According to r2SCAN+rVV10, Tl4O(CO3) in Pc has a calculated density of 8.34 g/cc, an energy relative to competing phases of 15 meV/atom and a cohesive energy of the solid of 4.21 eV/atom.